Computed values

With r2SCAN meta-GGA, we obtain for tetragonal ordered In0.5Ga4.5Sn (space group P4/mmm, No. 123) a reflectance at 450 nm of 88 %, a reflectance at 550 nm of 90 %, a reflectance at 633 nm of 90 % and a reflectance at 650 nm of 90 %.

Calculations on tetragonal SrAu3Zn (space group I4mm, No. 107) with r2SCAN meta-GGA yield a reflectance at 450 nm of 63 %, a reflectance at 550 nm of 69 %, a reflectance at 633 nm of 67 % and a reflectance at 650 nm of 67 %.

Calculations on rhombohedral MgHf4Te8 (space group R-3m, No. 166) with r2SCAN+rVV10 yield a reflectance at 450 nm of 23 %, a reflectance at 550 nm of 31 %, a reflectance at 633 nm of 43 % and a reflectance at 650 nm of 45 %.

Calculations on tetragonal Ti2ReB2 (space group P4/mbm, No. 127) with r2SCAN meta-GGA yield a reflectance at 450 nm of 50 %, a reflectance at 550 nm of 46 %, a reflectance at 633 nm of 51 % and a reflectance at 650 nm of 51 %.

Calculations on monoclinic Hf4NiAuP2 (space group Pm, No. 6) with r2SCAN meta-GGA yield a reflectance at 450 nm of 42 %, a reflectance at 550 nm of 41 %, a reflectance at 633 nm of 44 % and a reflectance at 650 nm of 44 %.

Calculations on Ta2WMn (space group Pmma) with r2SCAN meta-GGA yield a reflectance at 450 nm of 57 %, a reflectance at 550 nm of 57 %, a reflectance at 633 nm of 55 % and a reflectance at 650 nm of 55 %.

Calculations on tetragonal Zr4Ag3 (space group I4/mmm, No. 139) with r2SCAN meta-GGA yield a reflectance at 450 nm of 61 %, a reflectance at 550 nm of 57 %, a reflectance at 633 nm of 56 % and a reflectance at 650 nm of 56 %.

With r2SCAN meta-GGA, we obtain for Ca2Ni3CuAs4 (space group P-4m2) a reflectance at 450 nm of 29 %, a reflectance at 550 nm of 37 %, a reflectance at 633 nm of 56 % and a reflectance at 650 nm of 59 %.

Calculations on tetragonal Ir2SnSi2 (space group I4/mmm, No. 139) with r2SCAN meta-GGA yield a reflectance at 450 nm of 45 %, a reflectance at 550 nm of 51 %, a reflectance at 633 nm of 53 % and a reflectance at 650 nm of 53 %.

With r2SCAN meta-GGA, we obtain for tetragonal ZrTa2Al (space group P4mm, No. 99) a reflectance at 450 nm of 59 %, a reflectance at 550 nm of 53 %, a reflectance at 633 nm of 56 % and a reflectance at 650 nm of 56 %.

With r2SCAN meta-GGA, we obtain for rhombohedral In6Ga7 (space group R-3m, No. 166) a reflectance at 450 nm of 92 %, a reflectance at 550 nm of 92 %, a reflectance at 633 nm of 92 % and a reflectance at 650 nm of 92 %.

With r2SCAN meta-GGA, we obtain for LaRh (space group Cmcm) a reflectance at 450 nm of 55 %, a reflectance at 550 nm of 58 %, a reflectance at 633 nm of 58 % and a reflectance at 650 nm of 58 %.

Calculations on Rb5PdAuO2 (space group P4/mmm) with r2SCAN+rVV10 yield a reflectance at 450 nm of 11 %, a reflectance at 550 nm of 9 %, a reflectance at 633 nm of 18 % and a reflectance at 650 nm of 21 %.

Calculations on hexagonal YScPd4Ga2 (space group P-6m2, No. 187) with r2SCAN meta-GGA yield a reflectance at 450 nm of 45 %, a reflectance at 550 nm of 36 %, a reflectance at 633 nm of 55 % and a reflectance at 650 nm of 58 %.

With r2SCAN meta-GGA, we obtain for CaMgIn (space group P63/mmc) a reflectance at 450 nm of 45 %, a reflectance at 550 nm of 60 %, a reflectance at 633 nm of 65 % and a reflectance at 650 nm of 65 %.

Calculations on trigonal Mg3Ag4Zn2In2 (space group P-3m1, No. 164) with r2SCAN meta-GGA yield a reflectance at 450 nm of 76 %, a reflectance at 550 nm of 71 %, a reflectance at 633 nm of 69 % and a reflectance at 650 nm of 68 %.

With r2SCAN meta-GGA, we obtain for tetragonal Ca2RhPdN (space group P4/mmm, No. 123) a reflectance at 450 nm of 51 %, a reflectance at 550 nm of 61 %, a reflectance at 633 nm of 64 % and a reflectance at 650 nm of 64 %.

Calculations on tetragonal Zr4RuRh3 (space group I4/mmm, No. 139) with r2SCAN meta-GGA yield a reflectance at 450 nm of 41 %, a reflectance at 550 nm of 42 %, a reflectance at 633 nm of 50 % and a reflectance at 650 nm of 51 %.

Calculations on monoclinic Ag3GaAl2 (space group P21/m, No. 11) with r2SCAN meta-GGA yield a reflectance at 450 nm of 74 %, a reflectance at 550 nm of 72 %, a reflectance at 633 nm of 70 % and a reflectance at 650 nm of 70 %.

Calculations on HfPtZn2 (space group F-43m) with r2SCAN meta-GGA yield a reflectance at 450 nm of 41 %, a reflectance at 550 nm of 44 %, a reflectance at 633 nm of 58 % and a reflectance at 650 nm of 61 %.

With r2SCAN+rVV10, we obtain for orthorhombic La5SbS4 (space group Immm, No. 71) a reflectance at 450 nm of 23 %, a reflectance at 550 nm of 18 %, a reflectance at 633 nm of 20 % and a reflectance at 650 nm of 22 %.

With r2SCAN meta-GGA, we obtain for tetragonal Zr2Pt2In (space group P4/mbm, No. 127) a reflectance at 450 nm of 51 %, a reflectance at 550 nm of 53 %, a reflectance at 633 nm of 52 % and a reflectance at 650 nm of 52 %.

With r2SCAN meta-GGA, we obtain for tetragonal Y5Au4Zn (space group P4/mmm, No. 123) a reflectance at 450 nm of 36 %, a reflectance at 550 nm of 42 %, a reflectance at 633 nm of 47 % and a reflectance at 650 nm of 49 %.

Calculations on tetragonal EuOs2P2 (space group I4/mmm, No. 139) with r2SCAN meta-GGA yield a reflectance at 450 nm of 39 %, a reflectance at 550 nm of 39 %, a reflectance at 633 nm of 39 % and a reflectance at 650 nm of 42 %.